Crystal  Space group  Case  Functional  Remark  Result
InNi3  P6_3/mmc, hexagonal  -  HSE12  -  DOS within ~0.4 eV of EF 0.273 states/eV per atom; spin polarization near the Fermi level -27.63 %; largest atomic spin magnetic moment 0.738 μ_B
SnRhLu  P31m, trigonal  neutral Lu vacancy, calculated in a cell of 27 atoms  HSEsol  -  DOS within ~0.4 eV of EF 0.430 states/eV per atom
WTiB2  Pmc2_1, orthorhombic  (010) face, 9.0 Å thick film  hybrid DFT (HSE06)  -  calculated bandgap 0.00 eV
Sc2MnRh3  Cmmm  (100) surface, 4.4 Å film  DFT (r2SCAN)  -  E_vac − EF 4.10 eV
dialuminum trisulfide  Cm, monoclinic  -  hybrid DFT (HSE06)  -  volume 22.0 Å3/atom
Ni3Mg2As  P6_3/mmc, hexagonal  -  PET-OMat-S (machine-learned potential)  without LO-TO splitting  highest optical phonon frequency at Γ 321 cm-1
NiY2As2  P6_3/mmc, hexagonal  -  PET-OMat-S (machine-learned potential)  -  formation enthalpy -1.26 eV atom⁻¹
ZrIr  Cmcm  -  DFT (PBEsol)  -  DOS within ~0.2 eV of EF 0.382 states/eV per atom
Ni3Mo4  P6/mmm, hexagonal  Cu-for-Ni substitution, 8.33% Cu-doped  DFT (r2SCAN)  -  cell length a 4.736 Å; unit cell dimension c 4.800 Å; mean dopant–neighbour distance over the 4 closest atoms 2.375 Å; relative change in mean atomic volume 0.347 %
InSc3S  Pm-3m, cubic  neutral Sc vacancy, calculated in a cell of 40 atoms  hybrid DFT (HSE06)  -  DOS within ~0.4 eV of EF 0.444 states/eV per atom
Ir4Ba3Ge16  Fmmm, orthorhombic  -  DFT (r2SCAN)  -  DOS within ~0.4 eV of EF 0.424 states/eV per atom
NiSnBi  R-3m  (11-20) surface, 8.5 Å film  DFT (LDA)  -  E_vac − EF 4.40 eV